optB88-vdW run on Ni₅Sb (Cmmm, No. 65) finished: mean density of states in a window of roughly ±0.2 eV centred on E_F = 1.396 states/eV per atom
HISS run on Hg₂As₃P (Pc, No. 7) (remark: doubtful) finished: hole effective mass m_h* harmonically averaged over directions = 0.506 mₑ
DFT (r2SCAN) run on IrIn2 (C2/m) finished: wavenumber of the lowest-lying optical phonon at the Brillouin zone centre (negative if imaginary) = 80.56 cm⁻¹
AM05 run on Ba₂CuNiGe₆ (Amm2, No. 38) finished: volume = 20.3 Å³/atom
r²SCAN+D3(BJ) run on phosphorus pentafluoride (P6₃/mmc, No. 194), at 1.5 GPa (remark: without LO-TO splitting) finished: ω_max(Γ) = 1009 cm⁻¹
SOGGA run on Zr₂CrFe₃ (R3̄m, No. 166) (remark: not the ground state) finished: E_form = -0.23 eV atom⁻¹
PET-OMat-S (machine-learned potential) run on Sc₂Zr₂FeRuCo₂ (I4mm, No. 107), +2.4% biaxial strain in the (001) plane finished: volume = 16.7 Å³/atom
DFT (r2SCAN) run on MnAgZnIn (P4mm, No. 99), -2.25% uniaxial strain along [110] (remark: without LO-TO splitting) finished: ω_max(Γ) = 198 cm⁻¹